Computed values

Task: estimate the PET-MAD-S 1.6 (machine-learned potential) result for Ir2CdGa in Fm-3m.
Answer: B0 175 GPa

Q: What does EAM (force field) give for Fe2PtNi9 in P4/mmm?
A: The B0 is 176 GPa.

Q: What does GGA-PBEsol give for Zr2Ta2C3 in C2/m?
A: The B0 is 230 GPa.

Q: What does r²SCAN give for VSn in P2_13 (lattice parameters set to VGe values)?
A: The B0 is 321 GPa.

Task: estimate the PET-OMat-S (machine-learned potential) result for Cu7S5SeTe in R3m.
Answer: B0 76 GPa

Q: What does SevenNet-0 (machine-learned potential) give for RhCo5Ni4 in P3m1?
A: The B0 is 212 GPa.

Q: What does MACE-MPA-0 (machine-learned potential) give for Co6NiTa2V2 in P3m1?
A: The B0 is 213 GPa.

Task: estimate the GGA-PBEsol result for LiPd2Sb in Fm-3m (lattice parameters set to YPd2Sb values).
Answer: B0 34 GPa

Q: What does MACE-MPA-0 (machine-learned potential) give for calcium metaborate in I4/m?
A: The B0 is 65 GPa.

Task: estimate the HSE12s result for Rh5Cu3 in Cmmm.
Answer: B0 210 GPa

Task: estimate the PET-MAD-S 1.6 (machine-learned potential) result for Nb3AlN in Cmcm.
Answer: B0 186 GPa

Task: estimate the PET-OMat-S (machine-learned potential) result for In4P2BiSb in Pmm2.
Answer: B0 42 GPa

Q: What does MACE-MPA-0 (machine-learned potential) give for PbNi2Cl6 in P-31m?
A: The B0 is 41 GPa.

Task: estimate the GGA-PBEsol result for MnRh5Ag2 in I4/mmm (remark: not the ground state).
Answer: B0 207 GPa

Task: estimate the GGA-PBEsol result for HfPtIn5 in P4/mmm.
Answer: B0 91 GPa

Q: What does r²SCAN give for Nb8Ag in I4/mmm?
A: The B0 is 170 GPa.